Within DFT-r2SCAN, MgHf2ZnAl8 (Imm2) is found to have a mean atomic volume of 17 A^3/atom. Within DFT-r2SCAN, AuTaTiN (R-3m, #166) is found to have a mean atomic volume of 14 A^3/atom. Within r2SCAN+rVV10, Zn2GeSiAs4 (I-4) is found to have a mean atomic volume of 22 A^3/atom. ZrCuSiAs-type LaZnAsO (P4/nmm) was studied in DFT-HSE06, where its mean atomic volume equals 19 A^3/atom.